Simulation summary

formula  symmetry  functional  volume per atom [Å³/atom]
CuGa3Ir4Y2  No. 115  r2SCAN  17.5
I6SnTlV  No. 149  r²SCAN+U+rVV10  40.2
BrHg2Sb  No. 51  r²SCAN+rVV10  32.1
Au5Ba2Ga  No. 107  r2SCAN  27.1
As2Se4Sr  No. 1  r²SCAN+rVV10  28.5
Co4Ni7Pt  No. 2  r2SCAN  11.1
AgCu2Ga2  No. 65  r2SCAN  15.2
Nb5Zn  No. 123  r2SCAN  17.3
Ag3CaY  No. 63  r2SCAN  23.9
Br8CsHgIn2  No. 148  r²SCAN+rVV10  35.3
CaNi9Si3  No. 12  r2SCAN  11.8
Br4SnSr  No. 10  r²SCAN+rVV10  35.2
Al2CeO6Pu  No. 5  r²SCAN+U  10.7
Au5Cu6Si  No. 71  r2SCAN  14.2
C24H16F4N2O4  No. 2  r²SCAN+rVV10  9.5
AlPd2Zn3  No. 15  r2SCAN  14.0
HgI6MgTl2  No. 146  r²SCAN+rVV10  39.2
Fe2I8Ir  No. 8  r²SCAN+U+rVV10  36.4
Mn2OF3  Pnma  r²SCAN+U  13.1
ordered Zr0.5Ti2.5N2  No. 12  r2SCAN  11.9
Ca4N8TaZr3  No. 166  r2SCAN  12.9
V2GaC  R3m  r2SCAN  11.8
InSn2S3  Immm  r2SCAN  23.9
CNb2Ni2Ti2  No. 119  r2SCAN  13.6